Computed values

With GGA-PBE, we obtain for InGaSe3 in P6_3/mmc (fixed InGaS3 cell) (remark: doubtful) a density of states within about 0.2 eV of the Fermi level of 0.025 states/eV per atom.
Calculations on TiTaAl2 in P2/m with r2SCAN+rVV10 yield a density of states within about 0.2 eV of the Fermi level of 0.814 states/eV per atom and a mean Fermi velocity of 3.015 10⁵ m/s.